First-principles data

## Ga2SSe2 monolayer, α-In2Se3 structure, selenium-gallium-sulfur-gallium-selenium from the bottom, octahedral-metal form with centred middle anion (AbCaB), at the polar phase's lattice
DFT (PBEsol) results
remark: not checked against measurements
total energy referenced to the polar state: 505.40 meV per 5-atom cell

## monolayer GaInSeTe2 in the α-In2Se3 structure (bottom to top: Te-Ga-Se-In-Te), AbCaB (6-fold/6-fold, centred middle anion) vs. polar phase with 4-fold metal at bottom, cell fixed at the polar one
r²SCAN+rVV10 results
remark: not checked against measurements; the gap closes away from the polar form, so it's sensitive to the k-mesh
total energy referenced to the polar state: 782.62 meV per 5-atom cell

## single-layer α-In2Se3-structured In2SeTe2 with atomic planes Se/In/Te/In/Te from the bottom up, ref. polar phase with the 4-coordinated metal on the bottom, reversed-polarization state, fully relaxed lattice
DFT (PBEsol) results
remark: not checked against measurements; rough, as the gap is nearly or fully closed; the gap closes away from the polar form, so it's sensitive to the k-mesh
total energy referenced to the polar state: 19.10 meV per 5-atom cell

## Al2Se2Te monolayer, α-In2Se3 structure, selenium-aluminum-tellurium-aluminum-selenium from the bottom, in a form with sixfold metals and the middle anion off-centre, on its own relaxed lattice
DFT-LDA results
remark: not checked against measurements; the gap closes away from the polar form, so it's sensitive to the k-mesh
total energy referenced to the polar state: -123.21 meV per 5-atom cell

## an α-In2Se3-type monolayer of GaInTe3 (Te-Ga-Te-In-Te from the bottom), the polar form is the one with its fourfold metal below, in a form that is polar, but stacked as AbBaC, on its own relaxed lattice
r2SCAN meta-GGA results
remark: not checked against measurements; the gap closes away from the polar form, so it's sensitive to the k-mesh
total energy referenced to the polar state: 9.22 meV per 5-atom cell

## monolayer GaInS2Se in the α-In2Se3 structure (bottom to top: S-Ga-Se-In-S), AbCaB phase, octahedral–octahedral, middle anion central, independently optimized lattice, zero at the polar form with the fourfold cation beneath
r2SCAN meta-GGA results
remark: not checked against measurements
total energy referenced to the polar state: 377.21 meV per 5-atom cell

## In2S2Se monolayer, α-In2Se3 structure, sulfur-indium-selenium-indium-sulfur from the bottom, energy minimum from a 1 × 1 cell search, on the polar lattice, sym. C2
r²SCAN+rVV10 results
remark: not checked against measurements; only roughly relaxed, and may have returned to the polar or another known form
total energy referenced to the polar state: -71.00 meV per 5-atom cell
absolute potential difference between the vacua on its two sides: 0.00 V
vertical centre-to-centre distance between the highest and lowest atoms: 6.17 Å

## Ga2Se2Te monolayer, α-In2Se3 structure, selenium-gallium-tellurium-gallium-selenium from the bottom, in a form with both metals fourfold, on the polar form's lattice
DFT (PBEsol) results
remark: not checked against measurements; rough, as the gap is nearly or fully closed; the gap closes away from the polar form, so it's sensitive to the k-mesh; the polar form is unstable
total energy referenced to the polar state: -53.33 meV per 5-atom cell

## Ga2S2Se quintuple layer of α-In2Se3 type (Se-Ga-S-Ga-S from the top), AbCaB phase, octahedral–octahedral, middle anion central, independently optimized lattice, zero at the polar form with the fourfold cation beneath
r2SCAN meta-GGA results
remark: not checked against measurements
total energy referenced to the polar state: 535.08 meV per 5-atom cell

## an α-In2Se3-type monolayer of AlGaTe3 (Te-Al-Te-Ga-Te from the bottom), the polar form is the one with its fourfold metal below, lowest form kept from a search in a 1×1 cell, on the polar form's lattice, space group Cm
r²SCAN+rVV10 results
remark: not checked against measurements; the gap closes away from the polar form, so it's sensitive to the k-mesh; the polar form is unstable; only roughly relaxed, and may have returned to the polar or another known form
total energy referenced to the polar state: -282.00 meV per 5-atom cell

## In2Se2Te monolayer, α-In2Se3 structure, selenium-indium-tellurium-indium-selenium from the bottom, in a form with sixfold metals and the middle anion off-centre, on the polar form's lattice
r²SCAN+rVV10 results
remark: not checked against measurements
total energy referenced to the polar state: -52.33 meV per 5-atom cell

## single-layer α-In2Se3-structured Al2SSe2 with atomic planes S/Al/Se/Al/Se from the bottom up, AbBaC polar variant, separately relaxed lattice constant, reference polar form with tetrahedral metal at the bottom
DFT (PBEsol) results
remark: not checked against measurements
total energy referenced to the polar state: -3.73 meV per 5-atom cell